Calculated properties

| Crystal | Space group | Case | Functional | Remark | Result |
|---|---|---|---|---|---|
| InGa2P2Sb | I-4m2 | (100) face, 6.2 Å thick layer | MACE-MPA-0 (machine-learned potential) | - | surface energy γ 0.53 J/m² |
| Sc5GaN6 | C2/m | (100) surface, 20.3 Å film | WC | doubtful: it includes the strain energy of another functional's geometry | surface energy γ 1.25 J/m² |
| BiSb | R3m | (11-20) face, 4.4 Å thick layer | PET-MAD-S 1.6 (machine-learned potential) | - | surface energy γ 0.26 J/m² |
| CrNb3S6 | P6_322 | - | HSE | - | maximum spin magnetic moment on a single atom 2.770 μB |